First-principles data

With DFT (PBE), we obtain for Ni3SSe2 (P3m1, trigonal) a crystal density of 5.816 g/cm^3, a mean nearest-neighbor separation of 2.255 Å, a lattice constant a of 3.658 Å, a unit-cell edge length c of 18.04 Å and an average distance from the Ni site to its first coordination shell of 2.281 Å.

With DFT (PBEsol), we obtain for Rb2GeSnIBr5 (Pmmm, orthorhombic) a crystal density of 4.067 g/cm^3, a mean nearest-neighbor separation of 3.023 Å, a lattice constant a of 5.610 Å, a length of lattice vector b of 5.789 Å, a unit-cell edge length c of 11.17 Å and a mean distance between the germanium site and the 6 closest atoms of 2.806 Å.

Calculations on Al2PAs (R-3m) with DFT (PBEsol) yield a crystal density of 3.910 g/cm^3, a mean nearest-neighbor separation of 2.547 Å, a lattice constant a of 3.606 Å, a unit-cell edge length c of 18.08 Å and a mean distance between the arsenic site and the 6 closest atoms of 2.620 Å.

Calculations on Zr3HfSe8 (Pmm2, orthorhombic) with DFT (PBE) yield a crystal density of 6.204 g/cm^3, a mean nearest-neighbor separation of 2.688 Å, a lattice constant a of 4.645 Å, a length of lattice vector b of 9.273 Å, a unit-cell edge length c of 6.735 Å and a mean distance between the selenium site and the 2 closest atoms of 2.692 Å.

Calculations on PtAs2O6 (P-31m, trigonal) with DFT (PBEsol) yield a crystal density of 7.643 g/cm^3, a mean nearest-neighbor separation of 1.917 Å, a lattice constant a of 4.942 Å, a unit-cell edge length c of 4.529 Å and a mean distance between the platinum site and the 6 closest atoms of 2.172 Å.

With DFT (PBE), we obtain for Mg2SrAs2 (P-3m1, trigonal) a crystal density of 3.730 g/cm^3, a mean nearest-neighbor separation of 2.799 Å, a lattice constant a of 4.443 Å, a unit-cell edge length c of 7.448 Å and a mean distance between the strontium site and the 6 closest atoms of 3.220 Å.

With r2SCAN meta-GGA, we obtain for Sc2AlY3N6 (P2/m) a crystal density of 5.144 g/cm^3, a mean nearest-neighbor separation of 2.271 Å, a lattice constant a of 5.717 Å, a length of lattice vector b of 3.283 Å, a unit-cell edge length c of 8.045 Å and a β (conventional cell) of 90.53 °.

With r2SCAN meta-GGA, we obtain for WMoO6 (Cmm2) (started as Cmm2 (form 2)) a crystal density of 5.541 g/cm^3, a mean nearest-neighbor separation of 1.774 Å, a lattice constant a of 10.72 Å, a length of lattice vector b of 10.74 Å, a unit-cell edge length c of 3.912 Å and a d_min(W–any atom) of 1.782 Å.